Calculated properties

| Crystal | Space group | System | Functional | Remark | Result |
|---|---|---|---|---|---|
| borophosphosilicate glass (BPSG) with 3 B and 2 P atoms per 14 Si atoms (Si28B6P4O75 cell) | - | one triplet O2 molecule, at one cell's lowest site, centred 3.11 Å from the nearest atom of the undisturbed glass, closest contact O to O 3.05 Å | r2SCAN on r2SCAN+rVV10 geometries | not checked against measurements; the glass is a bond-switching model; the search can miss sites where the gas takes an electron or reacts | solution energy (relative to the free gas, negative if bound) -0.09 eV |
| a single Ge adatom on bare θ-TaN(0001), ending in Ta | - | - | transition-state theory on RPBE with rev-vdW-DF2's prefactor | the same calculation in r2SCAN+rVV10 missed its lab check on barriers | single-path hopping rate in the most favourable direction at 25 °C 1.4e+07 s⁻¹; single-path hopping rate in the most favourable direction at 100 °C 1.6e+08 s⁻¹; single-path hopping rate in the most favourable direction at 250 °C 2.7e+09 s⁻¹; single-path hopping rate in the most favourable direction at 400 °C 1.3e+10 s⁻¹ |
| bare Ru(0001) | - | MoO2Cl2 adsorbed on a full inhibitor layer of acetic acid (bound by AcOH → C2H3O2* + ½ H2; 7.6 per nm²), 1.57 nm² cell, gas at 10 Pa | transition-state theory on optB88-vdW//r2SCAN+rVV10 | not checked against measurements; the adsorbed precursor is ionized, so this holds only at about one per cell; with estimated vibrations | lg θ_eq for molecular adsorption at 400 °C, with no reactions considered -7.4 |
| gas-phase reaction Rh(EtCp)(C2H4)2 → Rh(C2H4)2 + EtCp | - | - | a collision-limit estimate on ωB97M-V//PBE0-D3(BJ) | not checked against measurements; unsure, as CCSD(T) disagrees | common logarithm of an upper bound on the high-pressure-limit rate constant in s⁻¹ at 200 °C -15.1; common logarithm of an upper bound on the high-pressure-limit rate constant in s⁻¹ at 300 °C -8.8; common logarithm of an upper bound on the high-pressure-limit rate constant in s⁻¹ at 400 °C -4.5 |
| Ca-doped rocksalt GaN with 6.25% cation substitution and charge-compensating vacancies on 2.08% of the nitrogen sites | - | stress-free, one quasi-random Ga45Ca3N47 cell | DFT (LDA) | the same calculation in r2SCAN+rVV10 missed its lab check | relative energy (wurtzite phase = 0) 692.5 meV per formula unit |
| low-density a-InGaZnO4 (ρ = 5.24 g/cm³) | - | O atom (neighbours Ga at 2.00 Å (which has 5 O), Zn at 2.03 Å (5 O), Zn at 2.08 Å (4 O), In at 2.10 Å (4 O); 2.91 Å from the defect) at an O vacancy (charge +2; the missing O was bonded to 1 In, 1 Ga and 1 Zn; nearest metals In at 2.6 Å, Zn at 2.9 Å and Zn at 3.4 Å), 1 eV broadening, energy scale calibrated to ZnO's measured peak | r2SCAN with half a core hole | such values missed their lab check; a learned potential made the glass; includes a lasting rearrangement of the glass | leading-edge position of the O K-edge XAS at σ_abs = 0.25 Mb 530.87 eV; center of mass of the O K-edge XAS spectrum between 528 and 548 eV 538.60 eV; energy position of peak 1 of 2 in the O K-edge X-ray absorption near-edge structure 535.5 eV; O K-edge XAS peak position (peak 2 of 2) 539.8 eV |
| anatase-phase TiO2 doped with 1 Ti-site and 1 interstitial Be per 8-formula-unit cell | - | lowest arrangement found, stress-free, space group P1, the ideal anatase cell's axes a ≤ b | DFT (LDA) | not checked against measurements; includes local shifts around the defects | average a-axis polar displacement of titanium atoms 0.013 Å; average b-axis polar displacement of titanium atoms 0.018 Å; mean Ti polar displacement ⟨u_c⟩ 0.029 Å |
| Ge | Fd-3m, no. 227 | Sn_Ge at the 30° Shockley partial, Burgers vector 1/6⟨112⟩, line along ⟨110⟩, glide plane (111), core structure: glide set, with its core atoms paired along the line, one defect per 16.1 Å of line | HSE06 on r2SCAN geometries | not checked against measurements; an electronic state is unsure | thermodynamically stable defect charge state at the core, midgap Fermi level 0.00 e; most stable charge state in the bulk with the Fermi level at mid-gap 0.00 e |
| bare W(110) | - | reaction Mo(PhEt)2 → C16H19Mo* + H* (by C-H scission; Mo(PhEt)2 = bis(ethylbenzene)molybdenum) at a full inhibitor layer of butanethiol (bound by BuSH → C4H9* + S* + ½ H2; 2.7 per nm²), 1.48 nm² cell | r2SCAN+rVV10 | an unconfirmed saddle; the inhibitors move aside, over an unknown barrier | atoms-in-molecules (AIM) charge of the reacting W atom at the transition state 0.36 e; atoms-in-molecules (AIM) charge of the reacting C atom at the transition state -0.24 e; atoms-in-molecules (AIM) charge of the reacting H atom at the transition state -0.16 e |
| lone Ga atom on a substrate-free pristine 1T-PtS2 single layer | - | - | r2SCAN+rVV10 | not checked against measurements | barrier to cross the sheet from its most stable binding site 3.62 eV |
| elementary step CH3Br* + * → CH3* + Br* on tetragonal WSi2(112) with Si termination | - | - | rev-vdW-DF2 | this method missed its lab check | barrier height from the adsorbed reactant to the transition state 0.47 eV; saddle-point energy with respect to the gaseous reactant 0.04 eV |
| α-cristobalite SiO2(101) with 4.9 single silanols per nm² | - | reaction O-Sn(NMe2)3* + H → O-Sn(NMe2)2* + HNMe2 (ligand's removal by a hydrogen atom; following O-H* + Sn(NMe2)4 → O-Sn(NMe2)3* + HNMe2; the grafted Sn is bonded to one O of the surface), 1.63 nm² cell | transition-state theory on HSE06-D3(BJ)//r2SCAN+rVV10 | not checked against measurements; a barrierless path may exist; a lower path may exist | lg(r/s⁻¹) per free surface site, gas → TS, 1 Torr, 200 °C 3.8; lg(r/s⁻¹) per free surface site, gas → TS, 1 Torr, 300 °C 4.0; lg(r/s⁻¹) per free surface site, gas → TS, 1 Torr, 400 °C 4.1 |
| charge-compensated Mo-doped polar orthorhombic ZrO2 (Pca2_1) with Mo on 6.25% and vacancies on 3.12% of the cation sites | - | stress-free, one quasi-random Zr29Mo2O64 cell, uniform polarization reversal with oxygen crossing the cation planes, through Pbcm | DFT-r2SCAN | the same calculation in r2SCAN+rVV10 missed its lab check; real films switch at far lower fields | intrinsic coercive field from the maximum slope of the switching path, forward 15.4 MV/cm; homogeneous-switching coercive field from the path's steepest slope, backward 20.3 MV/cm |
| N-doped amorphous In-Zn-O (one N_O, In:Zn = 5:1) | - | at an O site originally bonded to In at 2.04 Å, In at 2.07 Å, In at 2.11 Å | DFT-HSE06 | a learned potential made the glass; not checked against measurements, and a related check on crystals missed; a single hole may be bound too weakly; one site in one model | (+/0) charge transition level below the CBM -0.10 eV; (0/-) charge transition level below the CBM -0.13 eV; (+/0) charge transition level above the VBM 1.94 eV; (0/-) charge transition level above the VBM 1.98 eV |
| gaseous TiH2F | - | name: fluorodihydridotitanium | binary-encounter-Bethe (BEB) theory on Hartree-Fock orbitals with an ωB97M-V threshold | not checked against measurements; Hartree-Fock's electronic state may differ from DFT's; an electronic state is unsure | total electron ionization cross section at 10 eV 0.0648 Å²; total electron ionization cross section at 12 eV 0.279 Å²; total electron ionization cross section at 15 eV 0.968 Å²; total electron ionization cross section at 20 eV 2.10 Å²; total electron ionization cross section at 30 eV 3.72 Å²; total electron ionization cross section at 50 eV 4.93 Å² |
| interstitial Al in amorphous Ga2O3 | - | charge +3, Fermi level at mid-gap, mean over cells' lowest sites | DD-PBE0 on r2SCAN geometries | not checked against measurements; a learned potential made the glass | solution energy relative to an isolated Al atom -10.63 eV |
| Si0.5Ge0.5(100)-(2×1), with one H on each dimer atom | - | C atom (in CH3; bonded to 3 H, and to Si of the surface; one of 2 alike) of reacted InMe3 (split into CH3In (on Ge) and 2 × CH3 (on Si)), coverage 0.82 per nm² | r2SCAN on r2SCAN+rVV10 geometries | one random arrangement of the alloy; other products may be lower | Bader effective charge of carbon in the ground state -0.68 e; QTAIM charge of C in the presence of the core hole, including the hole's charge -1.40 e; number of electrons gained by the adsorbate on core-hole formation from Bader analysis, which overestimates the charge transfer 0.33 |
| hydrogenated amorphous silicon carbonitride (SiCN:H) with 21% H (modelled as Si46N32C26H28) | - | reaction Si-N + HF → Si-F + H-N of one molecule with one Si-N bond, at one 1.81 Å bond picked for a low transition state, with the attacked Si bonded to 2 N and 2 C, and the leaving N to 3 Si at angles of 95° and 130° to the bond | r2SCAN+rVV10 | this method missed its lab check on reaction energies; the glass is a bond-switching model; this glass's gap and easiest reactions may be those of defects | ΔE_rxn (vs. free molecule + empty glass, negative = favourable) -1.25 eV |
| H_i in a-In-Ga-Zn-O (In:Ga:Zn = 1:3:2) | - | mean over O sites bonded to 2 Ga + 1 Zn | DFT-r2SCAN | a learned potential made the glass; not checked against measurements | ΔE relative to the O-site average, q = +1 0.05 eV |
| Cu(hfac)(vtms) adsorbed on Al-terminated θ-CuAl2(001) precovered with 21.9 Cu per nm² | - | 1.83 nm² cell, hfac: hexafluoroacetylacetonate, vtms: vinyltrimethylsilane, SiC5H12 | rev-vdW-DF2 | this method missed its lab check on clean surfaces; the surface itself rearranges; the layer rearranges into a lower form than its reference; it may split as it lands; the layer is metastable | E_ad (negative = bound) -2.10 eV |
| Al3CZr5 | P6_3/mcm, no. 193 | r2SCAN structure | LAK | - | G/A (ballistic) across (0001) 0.782 ×10¹⁵ S/m²; G/A (ballistic) across (10-10) 0.240 ×10¹⁵ S/m²; G/A (ballistic) across (11-20) 0.240 ×10¹⁵ S/m²; G/A (ballistic) across (10-11) 0.634 ×10¹⁵ S/m² |
| amorphous InGaO_x (In/Ga = 3/1) | - | In atom (neighbours O at 2.03, 2.11, 2.15 and 2.27 Å; H at 1.83 Å; nearest metal Ga at 3.04 Å; 1.83 Å from the defect) at interstitial H (charge -1; as H on metal; nearest metals In at 1.8 Å, In at 2.0 Å, Ga at 2.4 Å, In at 2.9 Å and In at 3.5 Å) | LAK on r2SCAN geometries | such values missed their lab check, which had only other elements; a learned potential made the glass; usually not the lowest form at this charge; includes a lasting rearrangement of the glass; the sign means little, as η is near 1 | indium-115 quadrupolar coupling C_Q -287 MHz; asymmetry parameter η of the electric field gradient tensor 0.89 |
| gas-phase dissociative electron attachment e⁻ + Si(NHMe) → Si⁻ + NHMe | - | - | ωB97M-V//ωB97X-D3(BJ) | not checked against measurements | 0 K thermochemical threshold energy 2.91 eV |
| diamond cubic Si | - | nearest-neighbor F_{i}–Zn_{Si} pair, charge 0, spin 1/2, about Cs symmetry, nucleus: F with 1 Si at 1.65 Å and 1 Zn at 2.07 Å, part of the defect, 2.89 Å from the atom with the most spin | r2SCAN on HSE06 geometries | in a test radical the isotropic part was over 25% off the all-electron value | isotropic ¹⁹F hyperfine coupling constant 61.2 MHz; axial component b of the fluorine-19 hyperfine interaction (A∥ = a_iso + 2b) 11.2 MHz |
| shorted MIM capacitor with a wurtzite AlN(0001) dielectric and Pt(111) electrodes | - | 16 cation planes thick, fcc Pt strained to fit the film, abrupt single-domain model, planes counted from the interface that the polarization points away from | r2SCAN+rVV10 | not checked against measurements; an electrode reconstructed | average Bader charge of the cations in cation plane 7 2.40 e; average Bader charge of the cations in cation plane 8 2.40 e; average Bader charge of the cations in cation plane 9 2.40 e; average Bader charge of the cations in cation plane 10 2.40 e; average Bader charge of the cations in cation plane 11 2.40 e; average Bader charge of the cations in cation plane 12 2.40 e |
| HfO2 in the polar orthorhombic Pca2_1 structure with La replacing 6.25% and Si replacing 3.12% of the cations, charge-balanced by vacancies on 1.56% of the O sites | - | stress-free, one quasi-random Hf29La2SiO63 cell, single domain, axis 1 the long one and 3 along the polarization as counted from fluorite | r2SCAN+rVV10 | a more distorted form of the stress-free polar phase is lower | clamped-ion contribution to the piezoelectric constant e33 0.54 C m⁻²; internal-strain contribution to the piezoelectric constant e33 -1.76 C m⁻²; elastic stiffness coefficient C33, clamped-ion contribution 439 GPa |
| Mn at the Σ9 (114)[1-10] symmetric tilt grain boundary in fcc Rh | - | one solute atom per 1.23 nm² | DFT-PBEsol | only its sign in r2SCAN was checked against measurements; the fracture surfaces are metastable | change in ideal work of separation per segregant atom, Rice-Wang thermodynamic model, segregant at its most favourable site on either fracture surface (negative if embrittling) -0.08 eV |
| Be-substituted polar orthorhombic Hf0.5Zr0.5O2 with Be on 9.38% of cation sites and 4.69% of the O sites vacant to compensate it | - | stress-free, one quasi-random Zr15Hf14Be3O61 cell, single domain, axis 1 the long one and 3 along the polarization as counted from fluorite | r2SCAN+rVV10 | not checked against measurements | stress-form piezoelectric constant (e33) -0.75 C m⁻²; stress-form piezoelectric constant (e31) -0.96 C m⁻²; stress-form piezoelectric constant (e32) -0.98 C m⁻²; stress-form piezoelectric constant (e15) -0.05 C m⁻²; stress-form piezoelectric constant (e24) 0.44 C m⁻² |
| RuSi deposition on (110)-oriented, Ru/Si-terminated CsCl-type RuSi by thermal ALD with Ru3(CO)12 dosed before SiH3N(CH3)2 | - | doses: 10 Pa for 2 s then 100 Pa for 10 s, with 5 s purges | a mean-field microkinetic model on optB88-vdW//rev-vdW-DF2 (worse than guessing on published processes) | this model missed its lab check; growth from the precursor alone may be false; the model has no sink for the precursor's carbon, so any that stays limits growth; saturation is unsure, as dense layers rebuild the surface; no growth of RuSi, with solid C favoured; that may be false, as this functional puts deposition too far uphill; not yet steady | net Ru GPC at 100 °C 0.027 atoms/nm²; net Si GPC at 100 °C 0.041 atoms/nm² |
| Si2Ti | Cmcm, no. 63 | O atoms dispersed at random in the lattice interstices, 3.0 per 100 lattice sites | DFT-PBEsol | - | crystallographic density D_x 4.08 g/cm3; volume change relative to the perfect crystal with the same number of lattice sites (uncertainty at least 0.5 percentage points) 2.6 % |
| alpha-Al2O3 | R-3c | interstitial C, net spin 0 μB at charge 0 and 1 μB at charge -1 | HISS | a lower electronic state was found; such values missed their lab check | reorganisation energy λ for q = 0, starting at the q = -1 equilibrium geometry 1.86 eV; electron–phonon coupling strength (Huang–Rhys factor) in charge state 0, from the geometry of charge state -1 32; ħω_eff, charge state q = 0, along the 0/-1 configuration coordinate 52 meV; reorganisation energy λ for q = -1, starting at the q = 0 equilibrium geometry 1.82 eV; electron–phonon coupling strength (Huang–Rhys factor) in charge state -1, from the geometry of charge state 0 30; ħω_eff, charge state q = -1, along the 0/-1 configuration coordinate 55 meV |
| hcp Ru(0001) / L12 Al3Lu(111) junction | - | listed from the bottom up, matched at 13:3 surface cells, strained by up to 2.3%, each crystal's close-packed rows turned from the last one's by 16° | DFT-r2SCAN | this method missed its lab check; an idealized interface | adhesion work of Al3Lu atop Ru 3.92 J m-2 |